When BeGeF4 (space group P21) is calculated with DFT-r2SCAN, the static k value is 13.3.
We ran DFT-r2SCAN on SmBiV2O8 (space group I-4m2) and found that its static k value is 25.3.
When LaBiSb2O8 (space group C2, #5) is calculated with DFT-r2SCAN, the static k value is 17.9.
We ran r2SCAN+rVV10 on ScC2O3 (space group C2/m, #12) and found that its static k value is 9.8.
When Cs2AlBS4 (space group C2, #5) is calculated with r2SCAN+rVV10, the static k value is 7.3.
When CdZnTe2 (space group R3m, #160) is calculated with r2SCAN+rVV10, the static k value is 10.6.
When ZnGa2ZrN4 (space group R3m, #160) is calculated with r2SCAN+rVV10, the static k value is 22.5.
We ran r2SCAN+rVV10 on sodium yttrium sulfide (NaYS2) (space group R-3m, #166) and found that its static k value is 11.9.
When Ba3Ga3Si2AsO14 (space group P321, #150) is calculated with DFT-r2SCAN, the static k value is 10.6.
We ran DFT-PBEsol on Na2NbVO6 (space group R3) and found that its static k value is 17.8.
We ran r2SCAN+rVV10 on CsGe2SiP3 (space group Pmc21, #26) and found that its static k value is 9.0.
When monoclinic LiYO2 is calculated with DFT-HSE06, the static k value is 11.5.
We ran DFT-HSE06 on Rb2Pd(CN)4 (space group P-1, #2) and found that its static k value is 3.7.
When ScBr3Cl2 (space group C2/m, #12) is calculated with r2SCAN+rVV10, the static k value is 14.7.
When Bi2SnTe4 (space group R-3m, #166) is calculated with r2SCAN+rVV10, the static k value is 122.0.
We ran DFT-HSE06 on LiAl(CN2)2 (space group C2/m) and found that its static k value is 10.1.